formula, system, theory, remark, result
clean Pt(111) surface, "O atom (bonded to 3 Pt of the surface) of reacted N2O (split into N2 (on Pt) and O (on Pt)), surface coverage 0.94 nm⁻²", r2SCAN on r2SCAN+rVV10 geometries, other products may be lower, "ground-state partial charge on O from Bader analysis -0.70 e; Bader charge on O in the core-hole state, including the charge of the hole -0.61 e; adsorbate Bader electron gain in the core-hole state (overstates charge transfer) 0.92"
clean α-Al2O3(1-102) surface, "etch step *OH + *OH → *O + H2O(g) (H2O forming from OH and a neighbouring OH; once the site has reacted with 2 HBr), A_cell = 1.22 nm²", RPBE//r2SCAN+rVV10, not checked against measurements; the initial surface may have a lower form, kinetic barrier 1.27 eV; transition-state energy relative to the adsorbed products 0.11 eV